[DFT-LDA] RbC8 (P6/mmm), (10-10) surface, 4.3 Å film: mean nearest-neighbor separation = 1.459 Å, separation of the film's two opposite outermost atomic planes = 3.514 Å, smallest interatomic separation = 1.236 Å
[GGA-PBE] Hf2ZrC3 (P-3m1), (10-10) surface, 5.7 Å film: work function = 4.07 eV
[GGA-PBEsol] Ti2NiSn intermetallic (Ama2, no. 40): total density of states (TDOS) at EF = 0.913 states/eV per atom
[GGA-PBE] rhodium(III) fluoride (R-3c, no. 167), O dopant on a F site, 16.7% O: unit-cell edge length a = 4.969 Å, length of lattice vector c = 13.61 Å, average nearest-neighbor distance at the 2-coordinate dopant site = 1.872 Å, per-atom volume change ΔV/V0 = -0.780 %